[AM05] Nb₃S₄ (P6₃/m, no. 176), niobium-site iron, 1 out of 12 (remark: doubtful: it includes the strain energy of another functional's geometry): substitution energy E_sub = 2.12 eV